Task: estimate the HSE06 hybrid DFT result for MgZrAu (P-62m, hexagonal).
Answer: ΔE_f -0.43 eV per atom

Q: What does r2SCAN meta-GGA give for rock-salt ScN (Fm-3m)?
A: The ΔE_f is -2.22 eV per atom.
Experimentally, it has a formation enthalpy of -75 kcal/mol, or -1.63 eV/atom (298 K).

Task: estimate the DFT (PBEsol) result for La4Ni8AgPtSb6 (I-42m).
Answer: ΔE_f -0.68 eV per atom

Q: What does rVV10 give for C6H8P2O4 (P2_1/c, monoclinic)?
A: The ΔE_f is -0.41 eV per atom.

Task: estimate the r2SCAN meta-GGA result for ZnSnO3 (R32).
Answer: ΔE_f -1.72 eV per atom

Q: What does PET-OMat-S (machine-learned potential) give for Ca2HfSe4 (P2_1/m, monoclinic)?
A: The ΔE_f is -1.56 eV per atom.

Task: estimate the r2SCAN meta-GGA result for Li2CrF4 (C2/m, monoclinic).
Answer: ΔE_f -2.88 eV per atom

Q: What does r2SCAN meta-GGA give for Zr3Co3Zn2Hg (Amm2, orthorhombic) (ordering with Amm2 symmetry, 50% of pairs unlike)?
A: The ΔE_f is -0.23 eV per atom.

Task: estimate the DFT-LDA result for TaW6Ti (P4/mmm) (remark: doubtful: it includes the strain energy of another functional's geometry).
Answer: ΔE_f -0.09 eV per atom

Task: estimate the r2SCAN meta-GGA result for Ba2PbSe4 (I4/mmm, tetragonal).
Answer: ΔE_f -1.31 eV per atom

Q: What does WC give for LiBa2RuO6 (Fm-3m)?
A: The ΔE_f is -2.10 eV per atom.

Q: What does SevenNet-l3i5 (machine-learned potential) give for RuPdGe2Si2 (R-3m)?
A: The ΔE_f is -0.20 eV per atom.

Task: estimate the r2SCAN meta-GGA result for Na6PO5Br (F-43m).
Answer: ΔE_f -2.10 eV per atom

Task: estimate the HSE06+D3(BJ) result for TiAsTe4 (P2/m) (remark: doubtful: it includes the strain energy of another functional's geometry).
Answer: ΔE_f -0.32 eV per atom

Task: estimate the DFT (PBEsol) result for PbZn6S7 (R3m).
Answer: ΔE_f -0.71 eV per atom

Task: estimate the r2SCAN meta-GGA result for Ta2Co3NiSi4 (C222).
Answer: ΔE_f -0.44 eV per atom